First-principles data

Crystal  Case  Functional  Remark  Result
adsorbate-free Cu (111) facet  surface Cu atom (bonded to 9 Cu, and to Al of the adsorbate; level with the adsorbate-free surface's top heavy atom; one of 2 alike) beside intact adsorbed AlMe2(OiPr), surface concentration Γ = 0.67 nm⁻²  PBEsol ΔSCF on r2SCAN+rVV10 geometries  its lab check passed, but had no case like this  EB(Cu 2p3/2) (EF = 0, calibrated to one experimental line) 932.72 eV; ΔBE(Cu 2p3/2) vs. the substrate peak -0.09 eV
bare Cu2O (111) substrate  surface Cu atom (bonded to O, and to O of the adsorbate; 0.6 Å below the adsorbate-free surface's top heavy atom) beside intact adsorbed acetylacetone (enol), surface concentration Γ = 0.81 nm⁻²  HSE06 ΔSCF on r2SCAN+rVV10 geometries  its lab check passed, but had no case like this; another termination may be more stable; the surface is metastable, as it has a lower form; includes a rearrangement of the slab; its calibration, in a metal, may not carry over; less sure for a transition metal in a compound  EB(Cu 2p3/2) (adsorbate-free surface E_vac = 0, calibrated to one experimental line) 937.74 eV